Computed values

1. orthorhombic potassium pentafluoroantimonate in Cmcm: r²SCAN electron effective mass m* 1.30 m_e
2. La3Mg2Ag in Cmmm: r²SCAN electron occupation of the 5d subshell per lanthanum atom 2.6, normalized first moment of the occupied La 5d projected density of states about EF -1.27 eV, electron occupation of the 4f subshell per lanthanum atom 0.1, normalized first moment of the occupied La 4f projected density of states about EF -0.85 eV, electron occupation of the 4d subshell per silver atom 9.7, normalized first moment of the occupied Ag 4d projected density of states about EF -5.01 eV
3. trigonal NiAuIn₂ in P-3m1: r²SCAN ħω_p (intraband, unscreened) 7.07 eV, lowest principal unscreened plasma frequency 5.56 eV, lowest plasmon energy 10.33 eV, −ε′/ε″ (633 nm) 0.45, fraction of incident sunlight absorbed by an opaque specimen 30 %, fraction of daylight transmitted by a 10-nm-thick film 25 %
4. TiCuGa in P63/mmc: r²SCAN mean atomic volume 14 Å³ per atom
5. monoclinic KCuVCl₆ in C2: r2SCAN+U+rVV10 electron density-of-states effective mass 4.6 m_e, NC (300 K) 2.5e+20 per cm³, CB1–CB2 separation within the CBM spin channel 0.55 eV, spin splitting between the conduction band edges 1.87 eV, hole effective mass mp* 8.3 m_e, mh* (DOS) 7.0 m_e
6. orthorhombic MoRh₂Pt in Ama2: r²SCAN DOS at the Fermi level 0.86 per eV per atom
7. La2PdCu2 in C2/m: r²SCAN ħω_p (intraband, unscreened) 2.88 eV, lowest principal unscreened plasma frequency 2.47 eV, lowest plasmon energy 10.68 eV, −ε′/ε″ (633 nm) 0.56, fraction of incident sunlight absorbed by an opaque specimen 40 %, fraction of daylight transmitted by a 10-nm-thick film 39 %
8. monoclinic diarsenic pentasulfide in C2/c: r2SCAN+rVV10 energy separation between the two highest valence bands 0.05 eV